Simulation summary

| crystal | space group | functional | highest polar longitudinal optical phonon frequency [cm-1] |
|---|---|---|---|
| monoclinic Nb₂CoCa₃O₉ | P2₁/c | r2SCAN+U and HSE06 | 798 |
| monoclinic MoLaO₄Br | Pc | DFT (r2SCAN) | 988 |
| monoclinic BiAg₂YS₄ | P2/m | DFT (r2SCAN) | 272 |
| orthorhombic TiK₂O₃ | Cmcm | DFT (r2SCAN) | 858 |
| AgCuScF6 | C2/c | r2SCAN and HSE06 | 599 |
| triclinic TiAlCa₂Si₂O₉F | P1 | DFT (r2SCAN) | 1029 |
| hexagonal InLaO₃ | P6₃/mmc | DFT (r2SCAN) | 631 |
| smithsonite (ZnCO₃) | - | DFT (r2SCAN) | 1576 |
| rhombohedral W₂CrSe₂S₄ | R3m | PBEsol+U | 407 |
| orthorhombic Cu₂SrGeSe₄ | Ama2 | DFT (r2SCAN) | 284 |
| sulvanite-type Cu3TaSe4 | P-43m | DFT (r2SCAN) | 284 |
| monoclinic Bi₂Ca₂O₂Se₃ | C2/m | DFT (r2SCAN) | 559 |
| monoclinic YAs₃O₉ | Cc | DFT (r2SCAN) | 1022 |
| triclinic Ag₂BaSiSe₃S | P1 | r2SCAN and r2SCAN+rVV10 | 517 |
| Fe₂Ca₃Ge₃O₁₂ garnet | - | r2SCAN+U and HSE06 | 800 |
| monoclinic TaCo₂Sr₃O₉ | C2 | r2SCAN+U and HSE06 | 850 |
| rhombohedral TiBaO₃ | - | DFT (r2SCAN) | 708 |
| triclinic Ag₃MnP₂O₈ | P-1 | r2SCAN+U and HSE06 | 1184 |
| rhombohedral HoOF | R-3m | DFT (r2SCAN) | 588 |
| monoclinic VZrSi₂O₇ | C2 | r2SCAN+U and HSE06 | 1248 |
| rhombohedral HfSc₂MgO₆ | R3 | DFT (r2SCAN) | 726 |
| C2H9N4NaO3S | P-1 | r2SCAN and r2SCAN+rVV10 | 3640 |
| hexagonal Nb₃YS₆ | P6₃/mcm | DFT (r2SCAN) | 427 |
| Ba3Cu2Sc2O5S2 | I4/mmm | DFT (r2SCAN) | 770 |